formula, theory, remark, result
rutile-type TiO2(101)–Pb(111) interface, r²SCAN+rVV10 with HSE06 band edges, -, n-type SBH 0.400 eV
film of monoclinic Ni3Sn4(100) on orthorhombic AlInN2(100) [wurtzite (11-20)], r²SCAN+rVV10 with HSE06 band edges, this method failed a lab check: a barrier's change between two metals on one substrate, n-type SBH 0.849 eV; p-type SBH 1.67 eV
film of tetragonal CuAl2(110) on hexagonal BN(0001), r²SCAN+rVV10 with HSE06 band edges, this method failed a lab check: a barrier's change between two metals on one substrate, n-type SBH 2.56 eV; p-type SBH 2.95 eV
film of hexagonal Cd(0001) on tetragonal AgGaS2(103), r²SCAN+rVV10 with HSE06 band edges, this method failed a lab check: a barrier's change between two metals on one substrate, n-type SBH 1.11 eV; p-type SBH 1.16 eV
film of face-centered cubic Al(100) on cubic NaF(100), r²SCAN+rVV10 with HSE06 band edges, this method failed a lab check: a barrier's change between two metals on one substrate, n-type SBH 2.76 eV; p-type SBH 6.08 eV
film of CuAu-I-type MnPt(101) on orthorhombic AlInN2(010) [wurtzite (10-10)], r²SCAN+rVV10 with HSE06 band edges, this method failed a lab check: a barrier's change between two metals on one substrate, n-type SBH 0.870 eV; p-type SBH 1.65 eV
Li2CO3(001)–Sb(0001) interface, r²SCAN+rVV10 with HSE06 band edges, -, n-type SBH 3.94 eV
film of trigonal NiTe2(0001) on cubic Si(111), r²SCAN+rVV10 with HSE06 band edges, this method failed a lab check: a barrier's change between two metals on one substrate, n-type SBH 0.141 eV; p-type SBH 0.974 eV
film of tetragonal TiAl(101) on cubic Ca3SnO(110), r²SCAN+rVV10 with HSE06 band edges, this method failed a lab check: a barrier's change between two metals on one substrate, n-type SBH 0.685 eV; p-type SBH -0.444 eV
TiO2-terminated SrTiO3(001)–NiAl(110) interface, r²SCAN+rVV10 with HSE06 band edges, -, n-type SBH 0.198 eV
film of fcc Co(110) on tetragonal AlInAs2(100) [zincblende (110)], r²SCAN+rVV10 with HSE06 band edges, this method failed a lab check: a barrier's change between two metals on one substrate, n-type SBH 0.611 eV; p-type SBH 0.787 eV
Fm-3m Au(111) on I4/mmm KAgO(101), r²SCAN+rVV10 with HSE06 band edges, this method failed a lab check: a barrier's change between two metals on one substrate, n-type SBH 1.63 eV; p-type SBH 1.33 eV
film of cubic PtSn2(110) on tetragonal Zr3GeO8(101), r²SCAN+rVV10 with HSE06 band edges, this method failed a lab check: a barrier's change between two metals on one substrate, n-type SBH 2.31 eV; p-type SBH 3.40 eV
Mo(110)/single-layer MoTe2 contact, r²SCAN+rVV10 with HSE06 band edges, "this method failed a lab check: a barrier's change between two contacts, against spectra", n-type SBH 0.632 eV; p-type SBH 0.744 eV
film of body-centered cubic Na(110) on rhombohedral CaCN2(01-12), r²SCAN+rVV10 with HSE06 band edges, this method failed a lab check: a barrier's change between two metals on one substrate, n-type SBH 1.54 eV; p-type SBH 3.31 eV
amorphous La2Sr2O5 on 4H-SiC, r²SCAN with hybrid band edges, a learned potential made the glass; this method failed a lab check: barrier for electrons, Ec(insulator) - Ec(semiconductor) -0.106 eV